With hybrid DFT (HSE06), we obtain for monoclinic ZnCdSn3O8 [Cm, #8] (remark: doubtful) a hole conductivity effective mass (directional harmonic mean) of 2.282 m₀. Calculations on monoclinic Ag2CdSiS3Te [Cm, #8] with DFT (PBEsol) yield a hole conductivity effective mass (directional harmonic mean) of 0.686 m₀, a shear modulus (VRH average) of 16.83 GPa, a VRH-averaged elastic modulus E of 45.78 GPa, a Poisson's ratio (Hill) of 0.360 and a longitudinal acoustic velocity (polycrystalline average) of 3.868 km/s. Calculations on rhombohedral SnHg2ZnTe4 [R3m, #160] with DFT-LDA yield a hole conductivity effective mass (directional harmonic mean) of 0.359 m₀. Calculations on orthorhombic SrAlGaSe4 [Ama2, #40] with DFT (r2SCAN) (remark: doubtful) yield a hole conductivity effective mass (directional harmonic mean) of 0.720 m₀. With DFT (PBEsol), we obtain for monoclinic AgInSe2O8 [C2/m, #12] (remark: doubtful) a hole conductivity effective mass (directional harmonic mean) of 3.246 m₀. With DFT (r2SCAN), we obtain for monoclinic KY2NbO6 [C2/m, #12] (remark: doubtful) a hole conductivity effective mass (directional harmonic mean) of 1.865 m₀. Calculations on tetragonal MgGa2SnN4 [I-42m, #121] with r2SCAN+D3(BJ)-ATM yield a hole conductivity effective mass (directional harmonic mean) of 0.429 m₀. With DFT (r2SCAN), we obtain for SrPbBrCl3 [Pmm2] (remark: doubtful) a hole conductivity effective mass (directional harmonic mean) of 1.142 m₀. Calculations on monoclinic ordered Ga2Se2.5S0.5 [Cm, #8] with DFT-LDA (remark: doubtful) yield a hole conductivity effective mass (directional harmonic mean) of 0.736 m₀. With DFT-LDA, we obtain for monoclinic Si3CO8 [C2, #5] a hole conductivity effective mass (directional harmonic mean) of 2.099 m₀, a Γ-point frequency of the computational cell's topmost phonon branch of 1186 cm^-1 and a ΔE_mix vs. P41212 SiO2 and P41212 CO2 of 28.50 meV per atom. With r2SCAN+SOC, we obtain for tetragonal GdTeF [P4/nmm, #129] (remark: doubtful: the gap is so narrow that the bands may be inverted) a hole conductivity effective mass (directional harmonic mean) of 0.295 m₀. Calculations on tetragonal CoGa2Se4 [I-42m, #121] with DFT (r2SCAN) (remark: doubtful) yield a hole conductivity effective mass (directional harmonic mean) of 1.122 m₀. With MS-B86bl, we obtain for cubic GaNbO4 [F-43m, #216] (remark: doubtful) a hole conductivity effective mass (directional harmonic mean) of 4.322 m₀. Calculations on rhombohedral Sr2AuAs [R-3m, #166] with DFT (r2SCAN) yield a hole conductivity effective mass (directional harmonic mean) of 0.456 m₀. Calculations on tetragonal Zn2SnGeAs4 [I-4, #82] with DFT (r2SCAN) yield a hole conductivity effective mass (directional harmonic mean) of 0.081 m₀. With TASK, we obtain for orthorhombic ordered Sn0.2Ge0.1Si0.7 [Imm2, #44] a hole conductivity effective mass (directional harmonic mean) of 0.172 m₀. Calculations on monoclinic Sr2PbO4 [P2_1/m, #11] with DFT (r2SCAN) (remark: doubtful) yield a hole conductivity effective mass (directional harmonic mean) of 3.144 m₀. With vdW-DF3-opt1, we obtain for monoclinic BaSrBi2O2Se3 [Cm, #8] (remark: doubtful) a hole conductivity effective mass (directional harmonic mean) of 0.400 m₀. With r2SCAN+rVV10, we obtain for rhombohedral CaMnF6 [R-3m, #166] a hole conductivity effective mass (directional harmonic mean) of 3.993 m₀ and a maximum site-projected spin moment of 2.556 Bohr magnetons. With rev-vdW-DF2, we obtain for monoclinic Al2S2IBr [Cm, #8] (remark: doubtful) a hole conductivity effective mass (directional harmonic mean) of 0.731 m₀. Calculations on CaMg3Se4 [Pm-3m] with DFT (r2SCAN) yield a hole conductivity effective mass (directional harmonic mean) of 0.386 m₀, a Γ-point frequency of the computational cell's topmost phonon branch of 271.8 cm^-1 and a ΔE_mix vs. Fm-3m MgSe and Fm-3m CaSe of 58.26 meV per atom. Calculations on rhombohedral Al6Sn5 [R-3c, #167] with r2SCAN+rVV10 yield a hole conductivity effective mass (directional harmonic mean) of 0.096 m₀. With GAM, we obtain for rhombohedral BeZn3TeS3 [R3m, #160] a hole conductivity effective mass (directional harmonic mean) of 0.449 m₀, a shear modulus (VRH average) of 33.67 GPa, a VRH-averaged elastic modulus E of 84.62 GPa, a C11 of 107.2 GPa and a C12 of 35.95 GPa. With TM, we obtain for rhombohedral CsInO2 [R3m, #160] a hole conductivity effective mass (directional harmonic mean) of 0.945 m₀. With mBJ, we obtain for HfSiC2 [P3m1] a hole conductivity effective mass (directional harmonic mean) of 1.423 m₀. Calculations on In3Ga3P4As2 [P3m1] with r2SCAN-L yield a hole conductivity effective mass (directional harmonic mean) of 0.179 m₀. With r2SCAN+D3(BJ), we obtain for orthorhombic Rb2PN5 [Fmmm, #69] (remark: doubtful) a hole conductivity effective mass (directional harmonic mean) of 9.200 m₀. Calculations on cubic Be2RuH6 [Fm-3m, #225] with DFT (PBEsol) yield a hole conductivity effective mass (directional harmonic mean) of 0.394 m₀, a shear modulus (VRH average) of 35.08 GPa, a VRH-averaged elastic modulus E of 95.56 GPa, a C11 of 154.2 GPa and a C12 of 95.94 GPa. With DFT-LDA, we obtain for rhombohedral ordered Cd0.2Zn0.8Te [R3m, #160] a hole conductivity effective mass (directional harmonic mean) of 0.225 m₀. With mBJ, we obtain for tetragonal Cs2Li2SeTe [P4mm, #99] a hole conductivity effective mass (directional harmonic mean) of 1.125 m₀. With r2SCAN+SOC, we obtain for KTlH2Cl4 [I422] a hole conductivity effective mass (directional harmonic mean) of 0.720 m₀. Calculations on Sb2InGaS6 [R3] with revTPSS yield a hole conductivity effective mass (directional harmonic mean) of 0.628 m₀.